DFT results

Formula & Case & Method & Remark & Result \\
\hline
amorphous SiO2 with 4.1 OH per nm² & reaction C10H23OSi* + H* → C10H24OSi at a full inhibitor layer of (dimethylamino)dimethyl(octyl)silane (bound by SiMe2(nOct)(NMe2) + H* → SiC10H23* + C2H7N; 2.8 per nm²), 1.45 nm² cell & ωB97M-V//r²SCAN+rVV10 & r2SCAN+rVV10 missed its lab check on layers' densities and losses; a higher saddle may lie on the way; an unconfirmed saddle; one patch of a glass that a learned potential made; the slab has a lower form & energy barrier 1.71 eV \\
Si(100)-(2×1) with H-Si-Si-H surface dimers (one H per dimer atom) & reaction C4H10O3P* + H2O → BuPO3H2 + OH* at a full inhibitor layer of butylphosphonic acid (bound by BuPO3H2 + H* → PC4H10O3* + H2; 5.1 per nm²), 1.18 nm² cell & r²SCAN+rVV10 & this method missed its lab check on layers' densities and losses & surface reaction barrier starting from the adsorbed state 1.03 eV; transition-state energy relative to the separated reactants 0.60 eV; ΔE, separated reactants → adsorbed products -0.60 eV; E(separated products) − E(separated reactants) 0.75 eV; desorption energy E_des of the gas-phase product 1.35 eV \\
β-Si3N4(0001) (surface groups per nm²: 6.0 Si-H, 6.0 NH) & reaction N-H* + HfCp(NMe2)3 → N-Hf(C5H5)(NMe2)2* + HNMe2 (HfCp(NMe2)3 = (cyclopentadienyl)tris(dimethylamido)hafnium), 1.50 nm² cell & rev-vdW-DF2//r²SCAN+rVV10 & r2SCAN+rVV10 missed its lab check on barriers & surface reaction barrier starting from the adsorbed state 1.58 eV; transition-state energy relative to the separated reactants 0.91 eV \\
amorphous TiO2 with 4.1 OH per nm², carrying the product of O-H* + Mo(NtBu)2(NMe2)2 → O-Mo(NtBu)2(NMe2)* + HNMe2 & reaction Mo(NtBu)2(NMe2)* + H2 → MoH(NtBu)2* + HNMe2 (with further changes of bonds), 1.46 nm² cell & r²SCAN+rVV10 & not checked against measurements; one patch of a glass that a learned potential made; other bonds change too; the precursor's own reaction is doubtful & surface reaction barrier starting from the adsorbed state 0.47 eV; transition-state energy relative to the separated reactants 0.28 eV; ΔE, separated reactants → adsorbed products -0.64 eV; E(separated products) − E(separated reactants) 0.47 eV; desorption energy E_des of the gas-phase product 1.11 eV \\
pristine Rh(111) & reaction Ru(tmm)(CO)3 → C7H5O3Ru* + H* (by C-H scission; Ru(tmm)(CO)3 = tricarbonyl(trimethylenemethane)ruthenium) at a full inhibitor layer of (dimethylamino)trimethylsilane (bound by SiMe3(NMe2) → SiC5H14N* + ½ H2; 2.0 per nm²), less one molecule per cell,, 0.99 nm² cell & rev-vdW-DF2//r²SCAN+rVV10 & not checked against measurements; crowded by its periodic images; its electronic state is in doubt; r2SCAN+rVV10's magnetism here may be an artefact & surface reaction barrier starting from the adsorbed state 0.46 eV \\
amorphous HfO2 at a coverage of 6.7 OH/nm² after conversion of one O-H* site to O-Mo(NMe₂)₃* by Mo(NMe₂)₄ with release of HNMe₂ & reaction Mo(NMe2)3* + H2 → MoH(NMe2)2* + HNMe2, 1.19 nm² cell & ωB97M-V//r²SCAN+rVV10 & not checked against measurements; one patch of a glass that a learned potential made; the precursor's own reaction is doubtful & surface reaction barrier starting from the adsorbed state 0.82 eV; transition-state energy relative to the separated reactants 0.69 eV; ΔE, separated reactants → adsorbed products -0.39 eV; E(separated products) − E(separated reactants) 0.48 eV; desorption energy E_des of the gas-phase product 0.87 eV \\
clean TiN(100) & reaction C2H5O* → C2H4 + O* + H* at a full inhibitor layer of ethanol (bound by EtOH → C2H5O* + ½ H2; 6.7 per nm²), 1.78 nm² cell & optB88-vdW//r²SCAN+rVV10 & r2SCAN+rVV10 missed its lab check on layers' densities and losses & energy barrier 2.11 eV; ΔEr (products adsorbed on the surface) 1.59 eV; reaction energy including product desorption 1.95 eV; desorption energy E_des of the gas-phase product 0.35 eV \\
bare amorphous Al2O3 substrate & reaction [C6H5N]H* + Ru(EtCp)2 → [C6H5N]Ru(EtCp)* + EtCpH (Ru(EtCp)2 = bis(ethylcyclopentadienyl)ruthenium) at a full inhibitor layer of aniline (bound by aniline → C6H6N* + H*; 2.7 per nm²), less one molecule per cell,, 1.11 nm² cell & HSE06-D3(BJ)//r²SCAN+rVV10 & not checked against measurements; crowded by its periodic images; one patch of a glass that a learned potential made & surface reaction barrier starting from the adsorbed state 4.02 eV \\
amorphous MoO3 with 4.1 OH per nm² (a model of molybdenum's native oxide), carrying the product of O-H* + Ru(C6H6)(chd) → O-Ru(C6H6)(chd·H)* & reaction Ru(C6H6)(chd·H)* + H2 → Ru(chd·H)(H2)* + C6H6, 1.46 nm² cell & HSE06-D3(BJ)//r²SCAN+rVV10 & not checked against measurements; a lower path may exist; from a constrained structure, not a true saddle; its electronic state is in doubt; one patch of a glass that a learned potential made; the precursor's own reaction is doubtful & surface reaction barrier starting from the adsorbed state 1.64 eV; transition-state energy relative to the separated reactants 1.47 eV \\
pristine W(110) & reaction C7H18NSi* → CH2* + C6H16NSi* at a full inhibitor layer of (diethylamino)trimethylsilane (bound by SiMe3(NEt2) → SiC7H18N* + ½ H2; 2.0 per nm²), 1.48 nm² cell & r²SCAN+rVV10 & this method missed its lab check on layers' densities and losses & energy barrier 0.14 eV \\
Si0.5Ge0.5(100)-(2×1):H (1 H per dimer atom) & reaction Ge-H* + MoO2Cl2 → Ge-(MoO2Cl2·H)*, 1.22 nm² cell & optB88-vdW//r²SCAN+rVV10 & r2SCAN+rVV10 missed its lab check on barriers; one random arrangement of the alloy & surface reaction barrier starting from the adsorbed state 0.89 eV; transition-state energy relative to the separated reactants 0.36 eV \\
θ-TaN(0001) surface with NH at full coverage in place of the next N layer & reaction N-H* + MoF6 → N-MoF5* + HF, 0.89 nm² cell & optB88-vdW//r²SCAN+rVV10 & r2SCAN+rVV10 missed its lab check on barriers; includes a rearrangement of the surface; its electronic state is in doubt & surface reaction barrier starting from the adsorbed state 1.53 eV \\